[r²SCAN] ordered La3As0.5P1.5 in Cm, No. 8: density = 5.066 g/cm³, mean distance to the nearest neighbour = 2.940 Å, lattice constant a = 22.11 Å, lattice constant b = 4.262 Å, lattice constant c = 7.384 Å, β of the conventional cell = 109.3 °
[HSE06] InBi3Sb4O12 in P1: computed band gap = 3.46 eV